Calculated properties

crystal	system	functional	remark	result
single gas-phase pair of neutral Kr and Au atoms	lowest electronic state found, spin-unrestricted	scalar-relativistic r2SCAN	-	net number of unpaired spins (0.8 Å apart) 1; net number of unpaired spins (0.9 Å apart) 1; net number of unpaired spins (1 Å apart) 1; net number of unpaired spins (1.1 Å apart) 1; net number of unpaired spins (1.2 Å apart) 1; net number of unpaired spins (1.3 Å apart) 1
palladium in place of an tungsten atom in amorphous W<sub>2</sub>N	mean over sites	r²SCAN	not checked against measurements; a learned potential made the glass	substitution energy (against bulk Pd and bulk W) 0.02 eV